Computed values

r2SCAN+rVV10 gives a surface Ir atom (bonded to 9 Ir, and to N of the adsorbate; 0.1 Å above the adsorbate-free surface's top heavy atom; one of 3 alike) beside adsorbed atomic N on bare Ir(111) (coverage 0.98 per nm²) a min. Ir-Ir bond distance of 2.65 Å, a longest Ir-Ir bond distance of 2.83 Å and a length of the Ir-N bond to the adsorbed species of 1.94 Å.